transition-state theory on HSE06-D3(BJ)//r2SCAN+rVV10 gives the reaction AlH3(NMe3) → AlH3* + NMe3 (AlH3(NMe3) = trihydrido(trimethylamine)aluminium) on methylated a-SiO2 representing SiOCH, with surface densities of 2.8 nm⁻² for Si-CH3 and 1.4 nm⁻² for OH (1.45 nm² surface unit cell, gas-phase pressure of 10 Pa) (remark: r2SCAN+rVV10 missed its lab check on sticking probabilities; one patch of a glass that a learned potential made; the saddle may be that of another motion; the slab may have a lower form; with estimated vibrations) a lg(r_net / s⁻¹) per site, competing pathways excluded, T = 150 °C of -1.8, a lg(r_net / s⁻¹) per site, competing pathways excluded, T = 250 °C of -1.4, a lg(r_net / s⁻¹) per site, competing pathways excluded, T = 350 °C of -1.2 and a lg(r_net / s⁻¹) per site, competing pathways excluded, T = 450 °C of -1.1.